First-principles data

Task: estimate the DFT-PBEsol result for the (110) facet of Mg3IrAu2 (P4/mmm, No. 123) (thickness t = 6.6 Å).
Answer: surface energy 1.32 J m⁻²

Task: estimate the DFT-PBEsol result for Ca2MgAu (P4/mmm, No. 123).
Answer: bulk elastic modulus 34 GPa

Q: What does DFT-PBEsol give for Cr3Rh5 (Amm2) (remark: doubtful)?
A: The calculated Eg is 0.00 eV.

Q: What does PET-OMAD-S (machine-learned potential) give for the point defect Zr_Hf in HfSb (P213, No. 198) (site fraction 1/16)?
A: The substitution energy E_sub is -0.36 eV.

Task: estimate the DFT-r2SCAN result for the point defect Ge_Si (next to 1 Ni, 1 Si and 7 Zr) in Zr3NiSi3 (C2/m, No. 12) (8.33% Ge doping).
Answer: electronic DOS in a window of about ±0.4 eV centered on the Fermi energy 0.464 states/eV per atom

Task: estimate the PET-OMat-S (machine-learned potential) result for Zr2NiCu (P21/m, No. 11).
Answer: average volume per atom 17.2 Å³ per atom

Task: estimate the DFT-r2SCAN result for the point defect Sb_Sn (site 4 of 4) in Pd3Au4AgSn8 (P-3m1, No. 164) (site fraction 1/24).
Answer: lattice parameter a 4.218 angstrom, lattice parameter c 22.59 angstrom, mean distance between the dopant and its 6 nearest neighbours 2.822 angstrom and lattice volume change on a per-atom basis 0.191 %

Task: estimate the DFT-r2SCAN result for Pb2CGe (R3m, No. 160).
Answer: electronic DOS in a window of about ±0.4 eV centered on the Fermi energy 0.244 states/eV per atom